First-principles data

monoclinic Ni$_{3}$Sb$_{2}$PBr (#5), uniaxial [100] strain of +2.25%, laterally clamped by DFT-LDA -> computed band gap 0.00 eV